{"compound": "tetragonal intermetallic TaFe₂Ni₂Zn", "space_group": "P-4m2", "system": "(2,2) superlattice", "method": "HSE06", "magnetization M [μB per atom]": 1.0}
{"compound": "triclinic Ag₂AlFeCl₆I₂", "space_group": "P1", "system": "(1,1) superlattice", "method": "mTASK", "largest local magnetic moment (spin contribution) [Bohr magnetons]": 4.048}
{"compound": "triclinic RbKH₂S₂O₆", "space_group": "P1", "system": "(1,1) superlattice", "method": "PBEsol", "effective mass of electrons [m_0]": 1.41}
{"compound": "orthorhombic MgCdAt₄", "space_group": "P222₁", "system": "(4,4) superlattice", "method": "PET-MAD-S 1.6 (machine-learned potential)", "remark": "doubtful: it relaxed to a cell whose proportions differ from the given one's by over 8%", "heat of formation [eV atom⁻¹]": -0.9}
{"compound": "tetragonal yttrium zinc cadmium nitride (Y₆ZnCdN₂)", "space_group": "P4/mmm", "system": "(1,1) superlattice", "method": "PET-OMat-S (machine-learned potential)", "c44 [GPa]": 48.57, "Poisson's ratio (Hill)": 0.259, "longitudinal wave velocity of the polycrystalline aggregate [km/s]": 4.659, "transverse wave speed cT in a polycrystalline solid [km/s]": 2.656, "θD^el [K]": 315.0}
{"compound": "Ni3Pt", "space_group": "I4/mmm", "method": "HSE06", "remark": "doubtful: it includes the strain energy of another functional's geometry", "heat of formation [eV atom⁻¹]": -0.2}
{"compound": "trigonal barium copper silver antimonide (Ba₂CuAgSb₂)", "space_group": "P-3m1", "system": "(2,2) superlattice", "method": "PBEsol", "atomic volume [Å3/atom]": 29}
{"compound": "orthorhombic intermetallic MnFeCoGa", "space_group": "Pmm2", "system": "(2,2) superlattice", "method": "r2SCAN", "remark": "doubtful: the cell may not be fully relaxed", "atomic volume [Å3/atom]": 12}